RhVO₄ (rhodium vanadium oxide) in Cmcm / DFT-r2SCAN / distance between the nearest vanadium and oxygen atoms 1.66 Å / distance between the nearest rhodium and oxygen atoms 1.98 Å